Computed values

Q: What does PET-OMAD-S+D3(BJ) (machine-learned potential) give for Br6 Cd2 Zn1 in No. 164?
A: The softest optical mode frequency at q = 0 (negative if unstable) is 19.22 cm⁻¹.

Task: estimate the PET-OMat-S (machine-learned potential) result for As1 Li1 Rh2 in No. 225.
Answer: softest optical mode frequency at q = 0 (negative if unstable) 170.7 cm⁻¹

Task: estimate the DFT-PBEsol result for Al3 In1 N4 in No. 221.
Answer: softest optical mode frequency at q = 0 (negative if unstable) 185.1 cm⁻¹ and mean high-frequency relative permittivity 6.115

Q: What does DFT-PBE give for ScGaAlN3 in Imm2 (-1% biaxial strain in the (001) plane)?
A: The softest optical mode frequency at q = 0 (negative if unstable) is 153.4 cm⁻¹, the mean high-frequency relative permittivity is 7.946 and the direction-averaged n(0) is 2.819.

Q: What does PBE+D3(BJ) give for In1 Te1 in No. 12 (lattice fixed to that of InSe)?
A: The softest optical mode frequency at q = 0 (negative if unstable) is 32.89 cm⁻¹.

Q: What does PET-MAD-S 1.6+D3(BJ) (machine-learned potential) give for Br1 Cl3 Zn2 in No. 156?
A: The softest optical mode frequency at q = 0 (negative if unstable) is 24.86 cm⁻¹.

Q: What does SevenNet-0 (machine-learned potential) give for Pb6Se5Te in P3m1?
A: The softest optical mode frequency at q = 0 (negative if unstable) is 15.26 cm⁻¹.

Task: estimate the PET-OMat-S (machine-learned potential) result for C3 Nb2 Ta1 in No. 12.
Answer: softest optical mode frequency at q = 0 (negative if unstable) 120.5 cm⁻¹

Q: What does PET-OMat-S (machine-learned potential) give for O1 Zn1 in No. 136 (uniaxially strained by -0.75% along [100])?
A: The softest optical mode frequency at q = 0 (negative if unstable) is 53.40 cm⁻¹.

Task: estimate the DFT-PBEsol result for Nb1 O4 Sc1 in No. 115.
Answer: softest optical mode frequency at q = 0 (negative if unstable) -139.8 cm⁻¹

Q: What does DFT-PBE give for a sheet of ZrSSe?
A: The softest optical mode frequency at q = 0 (negative if unstable) is 55.36 cm⁻¹.

Q: What does PET-OMat-S (machine-learned potential) give for a 2D form of Al1 Br3?
A: The softest optical mode frequency at q = 0 (negative if unstable) is 64.17 cm⁻¹.

Q: What does DFT-PBE give for Cs2 Ge3 I9 Rb1 in No. 164?
A: The softest optical mode frequency at q = 0 (negative if unstable) is -87.94 cm⁻¹.

Task: estimate the DFT-PBEsol result for Al1 In1 O3 in No. 194 (-0.5% (0001) biaxial strain).
Answer: softest optical mode frequency at q = 0 (negative if unstable) 90.82 cm⁻¹, mean high-frequency relative permittivity 3.940, direction-averaged n(0) 1.985 and Δn (ne − no) -0.051

Task: estimate the MACE-MPA-0 (machine-learned potential) result for InGaSb2 in P3m1.
Answer: softest optical mode frequency at q = 0 (negative if unstable) 25.31 cm⁻¹

Q: What does MACE-MPA-0 (machine-learned potential) give for O2 Sc2 Se1 in No. 139?
A: The softest optical mode frequency at q = 0 (negative if unstable) is 21.45 cm⁻¹.

Task: estimate the PET-OMAD-S+D3(BJ) (machine-learned potential) result for S1 Sb4 Te5 in No. 6.
Answer: softest optical mode frequency at q = 0 (negative if unstable) 46.82 cm⁻¹

Q: What does MACE-MPA-0 (machine-learned potential) give for Sc4InN5 in R-3m?
A: The softest optical mode frequency at q = 0 (negative if unstable) is 88.87 cm⁻¹.

Task: estimate the Stillinger-Weber (force field) result for Zn2HgTe3 in Imm2.
Answer: softest optical mode frequency at q = 0 (negative if unstable) 54.13 cm⁻¹

Q: What does SevenNet-l3i5 (machine-learned potential) give for Nb1 O6 Ru1 Sr2 in No. 87?
A: The softest optical mode frequency at q = 0 (negative if unstable) is -34.26 cm⁻¹.

Q: What does DFT-PBEsol give for CdZnO2 in R3m (+2% biaxial strain in the (0001) plane, other dimensions held)?
A: The softest optical mode frequency at q = 0 (negative if unstable) is 48.02 cm⁻¹.

Task: estimate the revPBE result for cubic CsO4Cl.
Answer: softest optical mode frequency at q = 0 (negative if unstable) 23.92 cm⁻¹

Q: What does SevenNet-0 (machine-learned potential) give for O6 Pb2 Sn1 in No. 12?
A: The softest optical mode frequency at q = 0 (negative if unstable) is 76.98 cm⁻¹.

Task: estimate the DFT-r2SCAN result for a 2D form of Cl3 Y1.
Answer: softest optical mode frequency at q = 0 (negative if unstable) 58.59 cm⁻¹

Q: What does PET-MAD-S 1.6 (machine-learned potential) give for PbAlS2F in P4/mmm (+6.75% shear strain between [001] and [100])?
A: The softest optical mode frequency at q = 0 (negative if unstable) is -49.52 cm⁻¹.

Q: What does revPBE+D3(BJ) give for As1 In3 P1 Sb1 in No. 44?
A: The softest optical mode frequency at q = 0 (negative if unstable) is 37.50 cm⁻¹.

Q: What does DFT-PBE give for PbZnS2 in I4/mcm?
A: The softest optical mode frequency at q = 0 (negative if unstable) is -48.83 cm⁻¹.

Q: What does DFT (LDA) give for hexagonal MoP (-1.5% (0001) biaxial strain)?
A: The softest optical mode frequency at q = 0 (negative if unstable) is 428.3 cm⁻¹.

Q: What does SevenNet-l3i5 (machine-learned potential) give for CuCoNi in I4mm?
A: The softest optical mode frequency at q = 0 (negative if unstable) is 156.5 cm⁻¹.

Q: What does PET-OMAD-S (machine-learned potential) give for Ta2NbVSi4 in Pmmm?
A: The softest optical mode frequency at q = 0 (negative if unstable) is -106.9 cm⁻¹.

Task: estimate the MACE-MPA-0 (machine-learned potential) result for TiIrO4 in Cmmm.
Answer: softest optical mode frequency at q = 0 (negative if unstable) -174.3 cm⁻¹

Task: estimate the WC result for a sheet of NiFI.
Answer: softest optical mode frequency at q = 0 (negative if unstable) 125.1 cm⁻¹